Calculations on monoclinic ZrO2 (P21/c) alloyed with La and Mo at 6.25% and 3.12% of the metal sites, respectively (fully relaxed, single Zr29La2MoO64 SQS) with HSE06 on r²SCAN+rVV10 geometries (remark: not checked against measurements) yield a calculated electronic band gap (counting any defect levels) of 3.23 eV.
Calculations on a F-on-O substitution adjacent to a La-on-Hf substitution (F_O–La_Hf) in o-HfO2 (space group Pca21) (charge -1, spin 1/2, on the O site with 3 Hf at a mean 2.10 Å, about C1 symmetry, nucleus: Hf with 6 O at 2.07 to 2.40 Å and 1 F at 2.15 Å, with the most spin) with PBEsol on HSE06 geometries (remark: hardly checked against measurements for such a metal; this charge is never the stable one; the electron may be partly the host's own; the orbital term is left out, and may be large; the isotropic part lacks core polarization) yield an isotropic hyperfine coupling constant of ¹⁷⁷Hf of 16.4 MHz and a ¹⁷⁷Hf dipolar HFC A_dip (A∥ = A_iso + 2A_dip) of 7.64 MHz.
Calculations on the gas-phase dissociative ionization e⁻ + AlH2(NMe2) → AlH2 + NMe2⁺ (rearranged) + 2 e⁻ with PBE0-D3(BJ)//ωB97X-D3(BJ) (remark: not checked against measurements) yield a reaction threshold energy from thermochemistry at 0 K of 9.73 eV.
Calculations on gaseous Ta(CH3)3Br2 with ωB97X-D3(BJ) yield an electric dipole magnitude of 0.23 D.
Calculations on the polar Pca2₁ phase of ZrO2 with 6.25 cat.% Ga and compensating vacancies on 1.56% of O sites (uniform cation-plane-crossing switching path through Pbcm (oxygen crosses), (001) film, ε_biax = -3%, one quasirandom Zr30Ga2O63 cell) with r²SCAN+rVV10 (remark: this method missed its lab check; real films switch at far lower fields) yield an intrinsic coercive field for forward switching, from the steepest slope of the energy path of 12.0 MV/cm and an Ec (intrinsic, max. path slope, backward) of 9.5 MV/cm.
With PBEsol ΔSCF on r²SCAN+rVV10 geometries, we obtain for a C atom (in a molecule with no bond to the surface; bonded to 3 H and C; one of 3 alike) of intact adsorbed GaEt3 on Ru(0001)-(1×1)-H with H in all fcc hollows (surface coverage 0.99 nm⁻²) (remark: its lab check passed, but had no case like this) a BE(C 1s) relative to the Fermi edge with single-line experimental calibration of 283.87 eV.
With rev-vdW-DF2, we obtain for Cl-precovered Ir(111) (7.8 Cl per nm²) with adsorbed NH3 (supercell area of 1.03 nm²) (remark: this method missed its lab check on clean surfaces; the layer rearranges into a higher form than its reference, and a lower one may exist; the search may have missed a lower arrangement of the layer) an adsorption energy ΔE_ads (exothermic negative) of -1.58 eV and an E_ads − E_ads(clean surface), positive if weaker of -0.28 eV.
With ωB97M-V/C-PCM//B3LYP-D4, we obtain for the aqueous cleavage of the Si-O bond of Si(OH)3-OB(OH)2 (a cluster model of borosilicate glass) by OH⁻ with N(CH3)4⁺ (3 further explicit waters, etchant at 1 mol/L, its parts already together, associative path) (remark: this method missed its lab check) a ΔG(separated reactants → reactant complex) at 25 °C of -38.3 kJ mol⁻¹, a ΔG_TS1 vs. isolated reactants (Si–O bond making plus 2 H transfers, T = 25 °C) of 13.9 kJ mol⁻¹, a ΔG(INT) vs. separated reactants (adduct, 25 °C) of -16.6 kJ mol⁻¹, a ΔG of TS2 vs. separated reactants (Si–O cleavage, 25 °C) of 3.0 kJ mol⁻¹ and a free energy of the product complex with respect to the isolated reactants at 25 °C of -39.7 kJ mol⁻¹.
Calculations on the aqueous oxidation of the Si-Sb bond of SiH2(OH)-SbH2 (a cluster model of antimony-doped silicon) by peracetic acid (3 additional explicit water molecules, 1 M etchant, stepwise oxidation) with ωB97M-V/C-PCM//B3LYP-D4 (remark: this method missed its lab check; in ωB97M-V/SMD it lies below a neighboring minimum, so is no barrier from that side) yield a G_rel of the Si–O bond-forming, H-transfer transition state TS1 (25 °C, zero at separated reactants) of 81.3 kJ mol⁻¹.
Calculations on an O atom (bonded to 4 In; 2.76 Å from the defect) (the lower in coupling of 2 such) at an O vacancy holding one H (charge +1; as H on metal; the missing O was bonded to 4 In; nearest metals In at 2.0 Å, In at 2.2 Å, In at 2.4 Å, In at 2.6 Å and In at 3.3 Å) in In-Ga-O in the amorphous phase (In:Ga at. ratio 3:1) with HSE06 on r²SCAN geometries (remark: such values missed their lab check; a learned potential made the glass) yield a ¹⁷O NMR quadrupolar coupling parameter C_Q of -3.23 MHz.
With LAK on r²SCAN geometries, we obtain for an O atom (neighbours Ga at 1.86 Å (which has 3 O), Ga at 1.87 Å (4 O), Ga at 2.06 Å (5 O); 2.69 Å from the defect) at an O vacancy with one H 3.6 Å away (charge 0; as H on metal; the missing O was bonded to 2 Ga and 1 Zn; the metals nearest to the vacant site are Ga at 1.6 Å, Ga at 1.8 Å, Zn at 2.1 Å, Ga at 3.2 Å and Ga at 3.3 Å) in Ga-Zn-O in the amorphous phase (Ga:Zn at. ratio 2:1) (remark: not checked against measurements; a learned potential made the glass; this form is never the stable one in HSE06) a contact hyperfine parameter for O-17 of -53.3 MHz, a smallest-magnitude principal component of the oxygen-17 hyperfine interaction of -39.7 MHz, a ¹⁷O hyperfine tensor eigenvalue of second-largest magnitude of -40.1 MHz and a largest-magnitude principal value of the ¹⁷O hyperfine tensor of -80.1 MHz.
Calculations on the gas-phase ligand exchange TiH3F + SiH4 → TiH4 + SiH3F with transition-state theory with Eckart tunneling on r²SCAN-D4//ωB97X-D3(BJ) (remark: not checked against measurements) yield a log₁₀ of the rate coefficient in cm³ molecule⁻¹ s⁻¹ at 100 °C in the high-pressure limit of -27.9, a log₁₀ of the rate coefficient in cm³ molecule⁻¹ s⁻¹ at 200 °C in the high-pressure limit of -24.0, a log₁₀ of the rate coefficient in cm³ molecule⁻¹ s⁻¹ at 300 °C in the high-pressure limit of -21.5 and a log₁₀ of the rate coefficient in cm³ molecule⁻¹ s⁻¹ at 400 °C in the high-pressure limit of -19.9.
Calculations on GaP (F-43m) with Sc replacing 3.12% of the Ga atoms (7.7×10²⁰ cm⁻³) (neutral dopants on a regular lattice, r2SCAN cell of the dopant-free crystal, SOC off) with TASK on r²SCAN geometries (remark: not checked against measurements) yield a mean E − E_VBM of the Sc d level in the CB of 2.76 eV, a minimum energy E_min of the Sc d-derived band in the CB (vs. VBM) of 2.29 eV, a top of the Sc d states in the conduction band, measured from the valence band maximum of 3.42 eV, an occupancy of the Sc d level in the conduction band of 0.0 % and a Sc-projected weight of the Sc d resonance in the conduction band of 46 %.
With DD-PBE0 on HSE06 geometries, we obtain for an Au-on-Si substitution (Au_Si) in zinc-blende SiGe (an ordered alloy, charge +1, spin 1, about C1 symmetry, nucleus: Si with 4 Ge at 2.38 to 2.40 Å, 3.99 Å from the atom with the most spin) (remark: the ground state is unsure) a net spin within the atom's Voronoi cell of 0.038 electrons.
Calculations on monoclinic P21/c ZrO2 with 12.5% cation-site Al doping and 3.12% of O sites vacant for charge compensation (on a (111) polar-phase template at +2% epitaxial strain, in its own energetically favored orientation, one Zr28Al4O62 quasirandom configuration) with r²SCAN+rVV10 yield a cell volume per cation of 33.55 Å^3 and a (σxx + σyy)/2 with z along the plane normal, tensile positive of 1.5 GPa.
Calculations on Zn2SnO4 (P4122):Zr_Zn 12.5%, 3.1×10²¹ cm⁻³ (neutral impurity under periodic boundary conditions, site surrounded by 4 O, site-symmetry group 1, cell held at the undoped r2SCAN lattice, without spin-orbit coupling) with HSE06 on r²SCAN geometries (remark: not checked against measurements; the host is distorted throughout the cell; another form is close in energy, and other methods may prefer it) yield a calculated gap between occupied and unoccupied bands of the doped supercell at the sampled k-points of 2.086 eV.
Calculations on the protolytic elimination of HBr from TaBr4F + HF to form TaBr3F2 in the gas phase with transition-state theory with Eckart tunneling on CCSD(T)//ωB97X-D3(BJ) (remark: the same calculation in ωB97M-V missed its lab check on rates; its basis overbinds saddles with such heavy atoms, so the barrier is probably too low) yield a log₁₀ of the rate coefficient in cm³ molecule⁻¹ s⁻¹ at 100 °C in the high-pressure limit of -13.2, a log₁₀ of the rate coefficient in cm³ molecule⁻¹ s⁻¹ at 200 °C in the high-pressure limit of -13.1, a log₁₀ of the rate coefficient in cm³ molecule⁻¹ s⁻¹ at 300 °C in the high-pressure limit of -13.1 and a log₁₀ of the rate coefficient in cm³ molecule⁻¹ s⁻¹ at 400 °C in the high-pressure limit of -13.0.
With r²SCAN ΔSCF on r²SCAN+rVV10 geometries, we obtain for a surface Ti atom (bonded to 4 O, and to 2 F of the adsorbate; 0.8 Å below the adsorbate-free surface's top heavy atom) beside reacted NF3 (split into NO (with O from the slab, with no bond to the surface) and 3 × F (on Ti)) on clean (101)-oriented anatase-type TiO2 surface (surface coverage 0.86 nm⁻²) (remark: its lab check passed, but had no case like this; other products may be lower; less sure for a transition metal in a compound) a titanium 2p3/2 core-electron binding energy shift (ΔCEBE) from the same level in the substrate of 0.46 eV, an initial-state Ti 2p3/2 chemical shift referenced to the substrate signal of 0.29 eV and a screening component of the substrate-referenced titanium 2p3/2 binding-energy shift of 0.17 eV.
With ωB97M-V//ωB97X-D3(BJ), we obtain for the reactant complex of the gas-phase silylation Co(acac)2 + SiHCl3 → Co(SiCl3)(acac) + Hacac (quartet; Hacac: acetylacetone (enol), acac: acetylacetonate) (remark: not checked against measurements) a 298 K enthalpy referenced to the isolated reactants of -26.8 kJ mol⁻¹.
Calculations on a C atom (bonded to O, and to Ge of the surface) of intact adsorbed CO on bare Ge(100), with buckled dimers (p(2×2)) (coverage 0.78 per nm²) with HSE06 ΔSCF on r²SCAN+rVV10 geometries (remark: not checked against measurements; less sure, as electrons probably drifted into a level that the hole pulls down) yield an EB(C 1s) − EB(C 1s, C bonded to O in CO gas) of -4.52 eV.
Calculations on the band of the O-H stretch of weakly hydrogen-bonded OH bonded to Hf and Si (one mode per cell) at the reacting site before the step O-H* + (O)2HfCl2* → (O)3HfCl* + HCl (earlier: HfCl4 binds at O-H and loses Cl as HCl, then the grafted group loses Cl as HCl to another O-H) on amorphous SiO2 with 4.1 OH per nm² (1.5 nm² cell) with PBEsol (remark: not checked against measurements; one small patch, and a learned potential made the glass) yield an IIR per cell (E ⊥ surface) of 90 km/mol.
With RPBE on r²SCAN geometries, we obtain for solute Hf atoms in iridium silicide IrSi (space group Pnma) (chemical-potential range limited by precipitation of the pure elements or by vacancies forming spontaneously, without other compounds as competing phases) (remark: the same calculation in r2SCAN missed its lab check) an activation energy for Ir-vacancy-mediated diffusion at equilibrium under Ir-rich conditions, referenced to the most stable site of 4.89 eV and an equilibrium Ea for Ir-vacancy-assisted diffusion from the ground-state site, Si-rich of 2.53 eV.
With LDA, we obtain for Sr,Ta-codoped polar orthorhombic Hf0.5Zr0.5O2 (Pca2₁) with 3.12% Sr and 6.25% Ta on the cation sites (fully relaxed, single Zr15Hf14Ta2SrO64 SQS) (remark: not checked against measurements) a ⟨ε∞⟩ of 5.36.
Calculations on a surface Ti atom (bonded to 9 Ti, and to Cl and Si of the adsorbate; 0.1 Å above the adsorbate-free surface's top heavy atom) beside reacted SiMe3Cl (split into C3H7Si (on Ti), 2 × H (on Ti) and Cl (on Ti)) on adsorbate-free Ti(0001) (surface coverage 0.84 nm⁻²) with r²SCAN on r²SCAN+rVV10 geometries (remark: other products may be lower) yield a ground-state QTAIM charge of Ti of 0.51 e and a Bader charge on Ti in the core-hole state, including the charge of the hole of -0.17 e.